First-principles data

DD-RSH-CAM run on Zn4SeS3 (P-43m, no. 215), vanadium substitutional on Zn, chemically ordered alloy (remark: this method missed its lab check) finished: highest stable charge state = 1 e, lowest value of q among the stable charge states = 0.00 e
HSE06 hybrid DFT run on Al3InAs4 (P-43m, no. 215), Pt_i defect, chemically ordered alloy (remark: a lower state may be missing; this method missed its lab check) finished: highest stable charge state = 1 e
DD-RSH-CAM run on α-SnO (P4/nmm), Ce on Sn's site (remark: a further charge may be stable; this method missed its lab check) finished: highest stable charge state = 1 e, lowest value of q among the stable charge states = 0.00 e
DD-RSH-CAM run on rhombohedral Bi2Se3, Pt_i defect (remark: a lower state may be missing; a further charge may be stable; a charge may not be stable; this method missed its lab check) finished: highest stable charge state = 4 e